{"compound": "orthorhombic Y₄C₅", "space_group": "#55", "system": "lanthanum substitutional on yttrium (5-fold site), 1 in 16", "method": "HISS", "remark": "doubtful: the cell isn't fully relaxed", "density of states within about 0.4 eV of the Fermi level [states/eV per atom]": 0.236}